According to r2SCAN meta-GGA, Zr2CoP [Amm2] has a bare plasma frequency ω_pl of 1.90 eV, an rms band velocity at the Fermi level of 1.91 ×10⁵ m/s, an electrical resistivity times electron MFP of 29.1 ×10⁻¹⁶ Ω m², a min. plasma freq. of 1.68 eV, a highest plasma frequency ω_p in any direction of 2.16 eV and an electrical resistivity times electron mean free path (ρ·λ) for transport along the best axis of 24.0 ×10⁻¹⁶ Ω m².

At the r2SCAN meta-GGA level, Sc2Pd5Au [Pbam] shows a bare plasma frequency ω_pl of 3.92 eV, an rms band velocity at the Fermi level of 6.49 ×10⁵ m/s, an electrical resistivity times electron MFP of 22.3 ×10⁻¹⁶ Ω m², a min. plasma freq. of 3.43 eV, a highest plasma frequency ω_p in any direction of 4.20 eV and an electrical resistivity times electron mean free path (ρ·λ) for transport along the best axis of 20.0 ×10⁻¹⁶ Ω m².

At the r2SCAN meta-GGA level, Y2RuAl [P4/mmm] shows a bare plasma frequency ω_pl of 4.60 eV, an rms band velocity at the Fermi level of 6.23 ×10⁵ m/s, an electrical resistivity times electron MFP of 15.0 ×10⁻¹⁶ Ω m², a min. plasma freq. of 4.51 eV, a highest plasma frequency ω_p in any direction of 4.79 eV and an electrical resistivity times electron mean free path (ρ·λ) for transport along the best axis of 14.6 ×10⁻¹⁶ Ω m².

At the r2SCAN meta-GGA level, Ba2PdZn6Ga [R-3m] shows a bare plasma frequency ω_pl of 2.90 eV, an rms band velocity at the Fermi level of 4.05 ×10⁵ m/s and an electrical resistivity times electron MFP of 24.9 ×10⁻¹⁶ Ω m².

At the r2SCAN meta-GGA level, NiGeSe [P21/c] shows a bare plasma frequency ω_pl of 1.56 eV, an rms band velocity at the Fermi level of 3.50 ×10⁵ m/s, an electrical resistivity times electron MFP of 76.3 ×10⁻¹⁶ Ω m², a min. plasma freq. of 1.47 eV, a highest plasma frequency ω_p in any direction of 1.63 eV and an electrical resistivity times electron mean free path (ρ·λ) for transport along the best axis of 73.1 ×10⁻¹⁶ Ω m².

According to r2SCAN meta-GGA, LaAg2F6 [C2/m] has a bare plasma frequency ω_pl of 1.05 eV, an rms band velocity at the Fermi level of 1.60 ×10⁵ m/s, an electrical resistivity times electron MFP of 75.3 ×10⁻¹⁶ Ω m², a min. plasma freq. of 0.56 eV, a highest plasma frequency ω_p in any direction of 1.44 eV and an electrical resistivity times electron mean free path (ρ·λ) for transport along the best axis of 42.5 ×10⁻¹⁶ Ω m².

At the r2SCAN meta-GGA level, Ba2Ag4Sn3Sb [P-4m2] shows a bare plasma frequency ω_pl of 4.05 eV, an rms band velocity at the Fermi level of 6.05 ×10⁵ m/s, an electrical resistivity times electron MFP of 19.0 ×10⁻¹⁶ Ω m², a min. plasma freq. of 2.69 eV, a highest plasma frequency ω_p in any direction of 4.59 eV and an electrical resistivity times electron mean free path (ρ·λ) for transport along the best axis of 15.0 ×10⁻¹⁶ Ω m².

At the r2SCAN meta-GGA level, Ti2Mo4Sn3C3 [C2/c] shows a bare plasma frequency ω_pl of 3.18 eV, an rms band velocity at the Fermi level of 3.07 ×10⁵ m/s, an electrical resistivity times electron MFP of 16.6 ×10⁻¹⁶ Ω m², a min. plasma freq. of 2.62 eV, a highest plasma frequency ω_p in any direction of 3.48 eV and an electrical resistivity times electron mean free path (ρ·λ) for transport along the best axis of 14.0 ×10⁻¹⁶ Ω m².